Simulation summary

Q: What does PBEsol + non-self-consistent spin-orbit coupling on rescaled r²SCAN geometries give for an unsupported (0001) film with a thickness of 1.78 nm, made of Re in P6_3/mmc, #194 (8 atomic layers thick, [11-20] transport direction, T = 300 K) (remark: not checked against measurements)?
A: The ballistic conductance per width (Fermi level shifted by -0.2 eV) is 27.6 G₀/nm, the ballistic conductance per width (Fermi level shifted by -0.1 eV) is 26.2 G₀/nm, the ballistic conductance per width (Fermi level shifted by +0.1 eV) is 21.9 G₀/nm and the ballistic conductance per width (Fermi level shifted by +0.2 eV) is 21.1 G₀/nm.

Task: estimate the PBEsol + non-self-consistent spin-orbit coupling on rescaled r²SCAN geometries result for an unsupported (10-10) film with a thickness of 1.17 nm, made of Pt2Al3 in P-3m1, #164 (10 atomic planes, both outermost planes Al, [0001] transport at 300 K) (remark: not checked against measurements).
Answer: ballistic conductance per width 3.34 G₀/nm, ballistic conductance per cross-sectional area 0.222 ×10¹⁵ S/m², ratio to the bulk's ballistic conductance per area 0.730 and ratio to the bulk's conductivity (at the same constant relaxation time) 0.548

Task: estimate the DFT (r2SCAN) result for an unsupported (112) film with a thickness of 1.13 nm, made of NbAs in I4_1md, #109 (10-atomic-layer slab with inequivalent surfaces, ordered N overlayer adsorbed on the Nb-terminated top at a coverage of 3.2 atoms nm⁻², current in the [1-10] direction at 300 K) (remark: not checked against measurements; magnetic here, unlike the bulk, perhaps spuriously; functionals differ widely on its moments; very sensitive to the Fermi level).
Answer: ballistic conductance per width 1.33 G₀/nm, ballistic conductance per cross-sectional area 0.0911 ×10¹⁵ S/m², ratio to the bulk's ballistic conductance per area 1.62, ratio to the bulk's conductivity (at the same constant relaxation time) 0.510, share of the ballistic conductance in the majority spin channel 86 % and ratio to the clean film's ballistic conductance (along the same crystal direction) 1.87

Task: estimate the PBEsol + non-self-consistent spin-orbit coupling on rescaled r²SCAN geometries result for an unsupported (111) film with a thickness of 1.16 nm, made of TaC in Fm-3m, #225 (9 atomic planes, both outermost planes Ta, [1-21] transport at 300 K) (remark: not checked against measurements).
Answer: ballistic conductance per width (Fermi level shifted by -0.2 eV) 7.92 G₀/nm, ballistic conductance per width (Fermi level shifted by -0.1 eV) 6.33 G₀/nm, ballistic conductance per width (Fermi level shifted by +0.1 eV) 7.58 G₀/nm and ballistic conductance per width (Fermi level shifted by +0.2 eV) 8.21 G₀/nm

Q: What does PBEsol on rescaled r²SCAN geometries give for an unsupported (0001) film with a thickness of 0.22 nm, made of TaSi2 in P6_222, #180 (1 atom thick, at 300 K, current in the [10-10] direction) (remark: not checked against measurements; the relaxation wasn't fully converged)?
A: The ballistic conductance per width is 6.27 G₀/nm, the ballistic conductance per cross-sectional area is 2.23 ×10¹⁵ S/m², the ratio to the bulk's ballistic conductance per area is 6.21, the ratio to the bulk's conductivity (at the same constant relaxation time) is 9.69 and the share of the ballistic conductance in the majority spin channel is 53 %.

Task: estimate the PBEsol + non-self-consistent spin-orbit coupling on rescaled r²SCAN geometries result for an unsupported (001) film with a thickness of 2.83 nm, made of Os2Al3 in I4/mmm, #139 (20-atomic-layer slab, both surfaces Al-terminated, unrelaxed spacing of 1.26 Å to the subsurface Os layer, T = 300 K, transport along [110]) (remark: not checked against measurements).
Answer: ballistic conductance per width (Fermi level shifted by -0.2 eV) 28.8 G₀/nm, ballistic conductance per width (Fermi level shifted by -0.1 eV) 23.6 G₀/nm, ballistic conductance per width (Fermi level shifted by +0.1 eV) 16.2 G₀/nm and ballistic conductance per width (Fermi level shifted by +0.2 eV) 13.6 G₀/nm

Task: estimate the DFT (r2SCAN) result for an unsupported (001) film with a thickness of 2.98 nm, made of TiSi2 in Fddd, #70 (axes chosen so that a < b < c, 14-atomic-layer slab, ordered fluorine overlayer on the upper surface, coverage 5.1 atoms nm⁻², 300 K, current in the [100] direction) (remark: not checked against measurements).
Answer: ballistic conductance per width 20.4 G₀/nm, ballistic conductance per cross-sectional area 0.530 ×10¹⁵ S/m², ratio to the bulk's ballistic conductance per area 0.792, ratio to the bulk's conductivity (at the same constant relaxation time) 0.634 and ratio to the clean film's ballistic conductance (along the same crystal direction) 0.973

Task: estimate the RPBE on rescaled r²SCAN geometries result for an unsupported (110) film with a thickness of 0.22 nm, made of Ru2Al3 in I4/mmm, #139 (1 atom thick, at 300 K, current in the [1-1-1] direction) (remark: not checked against measurements).
Answer: ballistic conductance per width (Fermi level shifted by -0.2 eV) 2.63 G₀/nm, ballistic conductance per width (Fermi level shifted by -0.1 eV) 2.55 G₀/nm, ballistic conductance per width (Fermi level shifted by +0.1 eV) 2.24 G₀/nm and ballistic conductance per width (Fermi level shifted by +0.2 eV) 2.09 G₀/nm

Q: What does PBEsol + non-self-consistent spin-orbit coupling on rescaled r²SCAN geometries give for an unsupported (10-10) film with a thickness of 1.68 nm, made of Pd2Si in P-62m, #189 (21-atomic-layer slab, both surfaces Pd-terminated, unrelaxed spacing of 0.34 Å to the subsurface Si layer, T = 300 K, transport along [1-210]) (remark: not checked against measurements)?
A: The ballistic conductance per width (Fermi level shifted by -0.2 eV) is 7.53 G₀/nm, the ballistic conductance per width (Fermi level shifted by -0.1 eV) is 6.09 G₀/nm, the ballistic conductance per width (Fermi level shifted by +0.1 eV) is 5.77 G₀/nm and the ballistic conductance per width (Fermi level shifted by +0.2 eV) is 6.17 G₀/nm.

Q: What does RPBE on rescaled r²SCAN geometries give for a free-standing 1.22 nm thick (100) film of PtAl in P213 (10 atomic layers, both faces Al/Pt-terminated and cut 0.92 Å above the next Al/Pt layer, with 4.2 O atoms/nm² adsorbed in an ordered layer on the top face, 300 K, current along the more conductive in-plane <100> axis) (remark: not checked against measurements)?
A: The ballistic conductance per width (Fermi level shifted by -0.2 eV) is 5.07 G₀/nm, the ballistic conductance per width (Fermi level shifted by -0.1 eV) is 5.09 G₀/nm, the ballistic conductance per width (Fermi level shifted by +0.1 eV) is 3.36 G₀/nm and the ballistic conductance per width (Fermi level shifted by +0.2 eV) is 3.89 G₀/nm.

Q: What does PBEsol + non-self-consistent spin-orbit coupling on rescaled r²SCAN geometries give for an unsupported (111) film with a thickness of 1.19 nm, made of Au in Fm-3m, #225 (5-atomic-layer slab, ordered O adsorption on the top side at a coverage of 6.8 × 10¹⁴ atoms/cm², conduction along [1-21] at 300 K) (remark: not checked against measurements; partly reconstructed from the ideal cut)?
A: The ballistic conductance per width is 9.64 G₀/nm, the ballistic conductance per cross-sectional area is 0.634 ×10¹⁵ S/m², the ratio to the bulk's ballistic conductance per area is 0.717, the ratio to the bulk's conductivity (at the same constant relaxation time) is 0.558 and the ratio to the clean film's ballistic conductance (along the same crystal direction) is 0.722.

Q: What does DFT (r2SCAN) give for a free-standing 1.13 nm thick (11-20) film of MoP in P-6m2 (7 atomic layers, with 5.6 H atoms/nm² adsorbed in an ordered layer on the top face, 300 K, current along [1-100]) (remark: not checked against measurements; magnetic here, unlike the bulk, perhaps spuriously; functionals differ widely on its moments)?
A: The ballistic conductance per width (Fermi level shifted by -0.2 eV) is 4.59 G₀/nm, the ballistic conductance per width (Fermi level shifted by -0.1 eV) is 4.24 G₀/nm, the ballistic conductance per width (Fermi level shifted by +0.1 eV) is 3.59 G₀/nm and the ballistic conductance per width (Fermi level shifted by +0.2 eV) is 3.41 G₀/nm.

Q: What does DFT (r2SCAN) give for a free-standing 0.21 nm thick (100) film of W2N in I41/amd (1 atomic layer, 300 K, current along [001]) (remark: not checked against measurements; magnetic here, unlike the bulk, perhaps spuriously)?
A: The ballistic conductance per width is 3.04 G₀/nm, the ballistic conductance per cross-sectional area is 1.10 ×10¹⁵ S/m², the ratio to the bulk's ballistic conductance per area is 1.52, the ratio to the bulk's conductivity (at the same constant relaxation time) is 1.49 and the share of the ballistic conductance in the better-conducting spin channel is 50 %.

Q: What does DFT (r2SCAN) give for an unsupported (100) film with a thickness of 1.95 nm, made of TiSi in Pnma, #62 (24-atomic-layer slab, both surfaces Ti-terminated, unrelaxed spacing of 0.86 Å to the subsurface Si layer, T = 300 K, transport along [001]) (remark: not checked against measurements; very sensitive to the Fermi level)?
A: The ballistic conductance per width (Fermi level shifted by -0.2 eV) is 7.98 G₀/nm, the ballistic conductance per width (Fermi level shifted by -0.1 eV) is 5.69 G₀/nm, the ballistic conductance per width (Fermi level shifted by +0.1 eV) is 7.26 G₀/nm and the ballistic conductance per width (Fermi level shifted by +0.2 eV) is 7.66 G₀/nm.

Task: estimate the RPBE on rescaled r²SCAN geometries result for a free-standing 1.23 nm thick (100) film of Ni2Si in Pnma (30 atomic layers, both faces Ni-terminated and cut 0.63 Å above the next Ni layer, 300 K, current along [001]) (remark: not checked against measurements).
Answer: ballistic conductance per width 5.68 G₀/nm, ballistic conductance per cross-sectional area 0.350 ×10¹⁵ S/m², ratio to the bulk's ballistic conductance per area 0.594 and ratio to the bulk's conductivity (at the same constant relaxation time) 0.365

Q: What does RPBE on rescaled r²SCAN geometries give for an unsupported (001) film with a thickness of 0.59 nm, made of TaAs in I4_1md, #109 (asymmetric slab of 4 atomic layers, ordered N adlayer (8.4 atoms/nm²) on the Ta-terminated top surface, 300 K, transport along the higher-conductivity in-plane <100> direction) (remark: not checked against measurements)?
A: The ballistic conductance per width is 6.33 G₀/nm, the ballistic conductance per cross-sectional area is 0.829 ×10¹⁵ S/m², the ratio to the bulk's ballistic conductance per area is 20.5, the ratio to the bulk's conductivity (at the same constant relaxation time) is 14.9 and the ratio to the clean film's ballistic conductance (along the same crystal direction) is 1.89.

Q: What does RPBE on rescaled r²SCAN geometries give for an unsupported (100) film with a thickness of 0.84 nm, made of Cu3Al in Pmmn, #59 (4-layer slab (a shorter than b), T = 300 K, transport along [001]) (remark: not checked against measurements)?
A: The ballistic conductance per width (Fermi level shifted by -0.2 eV) is 9.53 G₀/nm, the ballistic conductance per width (Fermi level shifted by -0.1 eV) is 9.45 G₀/nm, the ballistic conductance per width (Fermi level shifted by +0.1 eV) is 10.2 G₀/nm and the ballistic conductance per width (Fermi level shifted by +0.2 eV) is 9.87 G₀/nm.

Task: estimate the PBEsol on rescaled r²SCAN geometries result for an unsupported (0001) film with a thickness of 1.86 nm, made of Ti in P6_3/mmc, #194 (8 atomic layers thick, [11-20] transport direction, T = 300 K) (remark: not checked against measurements; functionals differ widely on its moments).
Answer: ballistic conductance per width 19.9 G₀/nm, ballistic conductance per cross-sectional area 0.842 ×10¹⁵ S/m², ratio to the bulk's ballistic conductance per area 1.29, ratio to the bulk's conductivity (at the same constant relaxation time) 1.03 and share of the ballistic conductance in the majority spin channel 50 %

Q: What does DFT (r2SCAN) give for an unsupported (101) film with a thickness of 1.83 nm, made of Al3Ti in I4/mmm, #139 (Al3Ti-type (D022), 21 atomic planes, Al termination on both sides, truncated 0.87 Å above the next Al layer, 300 K, transport direction [010]) (remark: not checked against measurements)?
A: The ballistic conductance per width (Fermi level shifted by -0.2 eV) is 11.8 G₀/nm, the ballistic conductance per width (Fermi level shifted by -0.1 eV) is 11.3 G₀/nm, the ballistic conductance per width (Fermi level shifted by +0.1 eV) is 8.98 G₀/nm and the ballistic conductance per width (Fermi level shifted by +0.2 eV) is 8.00 G₀/nm.

Q: What does RPBE on rescaled r²SCAN geometries give for an unsupported (110) film with a thickness of 1.16 nm, made of Al2Sc in Fd-3m, #227 (9 atomic planes, both outermost planes Al, [1-10] transport at 300 K) (remark: not checked against measurements)?
A: The ballistic conductance per width (Fermi level shifted by -0.2 eV) is 9.00 G₀/nm, the ballistic conductance per width (Fermi level shifted by -0.1 eV) is 8.60 G₀/nm, the ballistic conductance per width (Fermi level shifted by +0.1 eV) is 6.04 G₀/nm and the ballistic conductance per width (Fermi level shifted by +0.2 eV) is 6.67 G₀/nm.

Q: What does PBEsol + non-self-consistent spin-orbit coupling on rescaled r²SCAN geometries give for an unsupported (100) film with a thickness of 0.44 nm, made of TaN in Fm-3m, #225 (2 atomic layers thick, [011] transport direction, T = 300 K) (remark: not checked against measurements)?
A: The ballistic conductance per width (Fermi level shifted by -0.2 eV) is 9.08 G₀/nm, the ballistic conductance per width (Fermi level shifted by -0.1 eV) is 9.56 G₀/nm, the ballistic conductance per width (Fermi level shifted by +0.1 eV) is 10.4 G₀/nm and the ballistic conductance per width (Fermi level shifted by +0.2 eV) is 10.4 G₀/nm.

Q: What does DFT (r2SCAN) give for an unsupported (110) film with a thickness of 2.29 nm, made of OsSi in Pm-3m, #221 (11 atomic layers thick, [1-10] transport direction, T = 300 K) (remark: not checked against measurements)?
A: The ballistic conductance per width is 11.9 G₀/nm, the ballistic conductance per cross-sectional area is 0.404 ×10¹⁵ S/m², the ratio to the bulk's ballistic conductance per area is 0.884 and the ratio to the bulk's conductivity (at the same constant relaxation time) is 0.595.

Task: estimate the PBEsol on rescaled r²SCAN geometries result for an unsupported (110) film with a thickness of 1.21 nm, made of Rh in Fm-3m, #225 (9-atomic-layer slab, ordered N adsorption on the top side at a coverage of 9.8 × 10¹⁴ atoms/cm², conduction along [001] at 300 K) (remark: not checked against measurements; functionals differ widely on its moments).
Answer: ballistic conductance per width (Fermi level shifted by -0.2 eV) 17.6 G₀/nm, ballistic conductance per width (Fermi level shifted by -0.1 eV) 18.6 G₀/nm, ballistic conductance per width (Fermi level shifted by +0.1 eV) 15.4 G₀/nm and ballistic conductance per width (Fermi level shifted by +0.2 eV) 16.7 G₀/nm

Q: What does DFT (r2SCAN) give for an unsupported (10-10) film with a thickness of 1.17 nm, made of Pd2Al3 in P-3m1, #164 (10 atomic planes, both outermost planes Al, [0001] transport at 300 K) (remark: not checked against measurements)?
A: The ballistic conductance per width (Fermi level shifted by -0.2 eV) is 4.46 G₀/nm, the ballistic conductance per width (Fermi level shifted by -0.1 eV) is 4.44 G₀/nm, the ballistic conductance per width (Fermi level shifted by +0.1 eV) is 5.20 G₀/nm and the ballistic conductance per width (Fermi level shifted by +0.2 eV) is 5.70 G₀/nm.